CaZrMn2Co2 in Imm2, +2% biaxial strain in the (001) plane, other dimensions held | LDA | net spin moment 0.7 μB per atom
trigonal ReSnSe4 in P3m1, at 4 GPa | LDA | net spin moment 0.1 μB per atom